| Formula | Space group | Functional | Bandgap calculated using HSE06 with SOC [eV] | Spin splitting at the top of the valence band with the HSE06 hybrid functional [meV] | HSE06 k-linear spin-splitting coefficient at the VBM [eV Å] | Rashba character of the spin texture around the valence band maximum in HSE06 [%] | HSE06 spin-splitting energy ΔE at the CBM [meV] | Linear spin-splitting coefficient at the conduction band minimum (HSE06) [eV Å] |
|---|---|---|---|---|---|---|---|---|
| TlBiO₃ | Pca2₁ | HSE06 with spin-orbit coupling | 1.73 | 0.000 | 0.02 | 0.00 | 0.000 | 0.05 |